{"formula": "Nb5W4", "sg": "I4/mmm", "case": "-1.5% biaxial strain in the (001) plane, other dimensions held", "xc": "MACE-MPA-0 (machine-learned potential)", "energy relative to the unstrained structure [meV per atom]": 15.37, "mean in-plane stress σ_∥ (positive = tensile) [GPa]": -9.972}
{"formula": "NaNbO₆SnSr", "sg": "#216", "xc": "mBJ", "theoretical bandgap [eV]": 4.40}
{"formula": "Cu₄GeSiTi₃", "sg": "#174", "xc": "r2SCAN-L", "electronic density of states near the Fermi level (within about 0.2 eV) [states/eV per atom]": 0.475}
{"formula": "Cu₃V", "sg": "#59", "xc": "rev-vdW-DF2", "remark": "doubtful: it includes the strain energy of another functional's geometry", "relative energy E_rel (reference: P4/mmm structure) [meV per atom]": 92.56}
{"formula": "N", "sg": "C2/m", "case": "at 1 GPa", "xc": "HSE06+D3", "relative change in volume ΔV/V_0 [%]": -14.18}
{"formula": "C₆H₁₈N₈O₆S₂", "sg": "#2", "xc": "HSE06+D3", "a [angstrom]": 6.996, "b lattice parameter [angstrom]": 7.161, "unit-cell parameter c [angstrom]": 7.807, "ρ_calc [g/cm3]": 1.653, "mean nearest-neighbour (NN) spacing [angstrom]": 1.109, "shortest N–neighbor distance in the first coordination shell [angstrom]": 1.010}
{"formula": "C₈H₁₀", "sg": "#61", "case": "-3% biaxial strain in the (100) plane", "xc": "HSE06+D3", "minimum optical phonon frequency ω_min at the Γ point (imaginary modes negative) [cm^-1]": 29.40}
{"formula": "LaRh₄Si₄Sm", "sg": "#65", "case": "+1% biaxial strain in the (010) plane", "xc": "PBEsol", "a [angstrom]": 5.816, "b lattice parameter [angstrom]": 10.07, "unit-cell parameter c [angstrom]": 5.816, "ρ_calc [g/cm3]": 7.926, "mean nearest-neighbour (NN) spacing [angstrom]": 2.555, "shortest Rh–neighbor distance in the first coordination shell [angstrom]": 2.399}
{"formula": "C₈H₉NTe", "sg": "#2", "xc": "vdW-DF3-opt1", "theoretical smallest valence-to-conduction band gap at the same k-point [eV]": 1.631}
{"formula": "MgTaCo2", "sg": "Fm-3m", "case": "on the lattice of MgTaRu2", "xc": "HSE06", "magnetic moment per atom [μ_B/atom]": 0.59}
{"formula": "BaAl2In2O7", "sg": "P63/m", "case": "at 4.5 GPa", "xc": "HSEsol", "bulk modulus B_0 [GPa]": 167}
{"formula": "TiAl3-type InPd₃", "xc": "PBEsol", "theoretical bandgap [eV]": 0.00}
{"formula": "Cu₂GeHgS₃Se", "sg": "#8", "xc": "PET-OMAD-S (machine-learned potential)", "minimum optical phonon frequency ω_min at the Γ point (imaginary modes negative) [cm^-1]": 36.93}
{"formula": "ordered CuI₂Br₀.₅Cl₀.₅", "sg": "#6", "xc": "HSE06", "theoretical bandgap [eV]": 1.84}
{"formula": "BiPd₈Si₂", "sg": "#12", "xc": "rev-vdW-DF2", "electronic density of states near the Fermi level (within about 0.4 eV) [states/eV per atom]": 0.405}
{"formula": "Co3RuNi4Si4", "sg": "Pm", "xc": "r2SCAN+rVV10", "magnetic moment per atom [μ_B/atom]": 0.33}